* indium hafnium selenide In₂Hf₃Se₆ (C2/m, #12): r2SCAN+rVV10 states at the Fermi level 0.35 per eV per atom